Computed values

diamond-cubic Ge [Fd-3m], N on Ge's site next to interstitial F, at the measured lattice, charge 0, C1 but nearly Cs symmetry, atom: the defect's F, with 1 Ge as neighbours by DFT-r2SCAN (remark: the structure may be metastable in r2SCAN) => maximum eigenvalue of the atom's 3×3 on-site Hessian block (all other atoms frozen) 22.1 eV/Å², on-site force constant along the intermediate principal axis (all other atoms fixed) 0.89 eV/Å², on-site force constant along the softest direction (all other atoms fixed) 0.51 eV/Å²
4H-carborundum, Si-F pair (SiC–FC), 4H polytype, charge -1, C1 symmetry, atom: the defect's F, with 1 Si as neighbours by DFT-r2SCAN (remark: the structure may be metastable in r2SCAN) => maximum eigenvalue of the atom's 3×3 on-site Hessian block (all other atoms frozen) 35.2 eV/Å², on-site force constant along the intermediate principal axis (all other atoms fixed) 4.15 eV/Å², on-site force constant along the softest direction (all other atoms fixed) 2.08 eV/Å²
c-boron nitride, Si-S pair (SiB–SN), charge 0, Cs symmetry, atom: the defect's Si, with 3 N, 1 B and 1 S as neighbours by DFT-r2SCAN (remark: may depend on the cell's size and k-points) => maximum eigenvalue of the atom's 3×3 on-site Hessian block (all other atoms frozen) 50.6 eV/Å², on-site force constant along the intermediate principal axis (all other atoms fixed) 39.9 eV/Å², on-site force constant along the softest direction (all other atoms fixed) 36.8 eV/Å²
2H-aluminium nitride, N-N pair (Nᵢ–Nᵢ), charge -2, Cs symmetry, atom: the defect's N with the longer distance to its nearest N, with 1 N and 4 Al as neighbours by DFT-r2SCAN => maximum eigenvalue of the atom's 3×3 on-site Hessian block (all other atoms frozen) 36.2 eV/Å², on-site force constant along the intermediate principal axis (all other atoms fixed) 21.9 eV/Å², on-site force constant along the softest direction (all other atoms fixed) 5.44 eV/Å²
Cu₂O (red copper oxide) [#224], interstitial H atom (Hᵢ), charge +1, Cs symmetry, atom: the defect's H, with 1 O as neighbours by DFT-r2SCAN (remark: the structure may be metastable in r2SCAN) => maximum eigenvalue of the atom's 3×3 on-site Hessian block (all other atoms frozen) 41.0 eV/Å², on-site force constant along the intermediate principal axis (all other atoms fixed) 2.74 eV/Å², on-site force constant along the softest direction (all other atoms fixed) 2.55 eV/Å², harmonic zero-point energy difference (H minus D) 89 meV
cubic Y2O3 [Ia-3], N on O's site next to N on O's site, charge +3, C1 symmetry, atom: the other of the defect's two N, with 1 N and 3 Y as neighbours by DFT-r2SCAN => maximum eigenvalue of the atom's 3×3 on-site Hessian block (all other atoms frozen) 92.2 eV/Å², on-site force constant along the intermediate principal axis (all other atoms fixed) 6.74 eV/Å², on-site force constant along the softest direction (all other atoms fixed) 1.45 eV/Å²
monoclinic zirconium(IV) oxide, Y-N pair (YZr–NO), charge +4, at a 3-fold site of O, C1 symmetry, atom: the defect's N, with 2 O, 2 Zr and 1 Y as neighbours by DFT-r2SCAN (remark: the structure may be metastable in r2SCAN) => maximum eigenvalue of the atom's 3×3 on-site Hessian block (all other atoms frozen) 57.6 eV/Å², on-site force constant along the intermediate principal axis (all other atoms fixed) 50.5 eV/Å², on-site force constant along the softest direction (all other atoms fixed) 10.3 eV/Å²
zinc-blende gallium monophosphide, Si-Mg pair (SiGa–MgGa), charge 0, Cs symmetry, atom: the defect's Si, with 4 P as neighbours by DFT-r2SCAN => maximum eigenvalue of the atom's 3×3 on-site Hessian block (all other atoms frozen) 15.4 eV/Å², on-site force constant along the intermediate principal axis (all other atoms fixed) 14.1 eV/Å², on-site force constant along the softest direction (all other atoms fixed) 13.5 eV/Å²
zinc-blende SiGe, O-vacancy pair (Oᵢ–V_Ge), an ordered alloy, charge 0, C2v symmetry, atom: the defect's O, with 2 Si as neighbours by DFT-r2SCAN => maximum eigenvalue of the atom's 3×3 on-site Hessian block (all other atoms frozen) 33.5 eV/Å², on-site force constant along the intermediate principal axis (all other atoms fixed) 4.86 eV/Å², on-site force constant along the softest direction (all other atoms fixed) 2.68 eV/Å²
wurtzite zinc monoxide [#186], Li-Al pair (LiZn–AlZn), charge 0, Cs symmetry, atom: the defect's Al, with 4 O as neighbours by DFT-r2SCAN => maximum eigenvalue of the atom's 3×3 on-site Hessian block (all other atoms frozen) 27.9 eV/Å², on-site force constant along the intermediate principal axis (all other atoms fixed) 24.7 eV/Å², on-site force constant along the softest direction (all other atoms fixed) 22.4 eV/Å²
β-trisilicon tetranitride, O-P pair (Oᵢ–P_Si), charge 0, Cs symmetry, atom: the defect's O, with 1 P, 9 N and 2 Si as neighbours by DFT-r2SCAN => maximum eigenvalue of the atom's 3×3 on-site Hessian block (all other atoms frozen) 57.4 eV/Å², on-site force constant along the intermediate principal axis (all other atoms fixed) 10.3 eV/Å², on-site force constant along the softest direction (all other atoms fixed) 5.15 eV/Å²
ferroelectric orthorhombic hafnium(IV) oxide, Sc-N pair (ScHf–NO), charge 0, at a 3-fold site of O, C1 symmetry, atom: the defect's N, with 1 O, 3 Hf and 1 Sc as neighbours by DFT-r2SCAN => maximum eigenvalue of the atom's 3×3 on-site Hessian block (all other atoms frozen) 23.5 eV/Å², on-site force constant along the intermediate principal axis (all other atoms fixed) 16.6 eV/Å², on-site force constant along the softest direction (all other atoms fixed) 8.58 eV/Å²
hexagonal gallium mononitride, P-Mn pair (PN–MnGa), charge 0, C3v symmetry, atom: the defect's P, with 1 Mn and 3 Ga as neighbours by DFT-r2SCAN => maximum eigenvalue of the atom's 3×3 on-site Hessian block (all other atoms frozen) 19.6 eV/Å², on-site force constant along the intermediate principal axis (all other atoms fixed) 18.6 eV/Å², on-site force constant along the softest direction (all other atoms fixed) 18.5 eV/Å²
hafnon (hafnium(IV) silicate), P-N pair (PSi–NO), charge 0, Cs symmetry, atom: the defect's N, with 1 P, 2 Hf and 2 O as neighbours by DFT-r2SCAN => maximum eigenvalue of the atom's 3×3 on-site Hessian block (all other atoms frozen) 58.9 eV/Å², on-site force constant along the intermediate principal axis (all other atoms fixed) 16.8 eV/Å², on-site force constant along the softest direction (all other atoms fixed) 7.40 eV/Å²
theta-aluminum(III) oxide [#12], vacancy-Si pair (VO–SiAl), charge +1, at a 3-fold site of O, C1 symmetry, atom: the defect's Si, with 3 O as neighbours by DFT-r2SCAN => maximum eigenvalue of the atom's 3×3 on-site Hessian block (all other atoms frozen) 33.1 eV/Å², on-site force constant along the intermediate principal axis (all other atoms fixed) 29.3 eV/Å², on-site force constant along the softest direction (all other atoms fixed) 21.5 eV/Å²
β-gallium sesquioxide [#12], Si-Al pair (SiGa–AlGa), charge +1, at a 6-fold site of Ga and a 4-fold site of Ga, Cs symmetry, atom: the defect's Al, with 6 O as neighbours by DFT-r2SCAN => maximum eigenvalue of the atom's 3×3 on-site Hessian block (all other atoms frozen) 19.9 eV/Å², on-site force constant along the intermediate principal axis (all other atoms fixed) 16.4 eV/Å², on-site force constant along the softest direction (all other atoms fixed) 15.2 eV/Å²